Calculated properties

[PBE+D3(BJ)] Al₂SbBi in P4mm, No. 99: density of states within about 0.2 eV of the Fermi level = 0.193 states/eV per atom
[SCAN] TiVO4 in I-4m2, started as F222: density of states within about 0.2 eV of the Fermi level = 0.500 states/eV per atom, spin polarisation near the Fermi level = 99.92 %, largest spin moment on one atom = 1.030 μB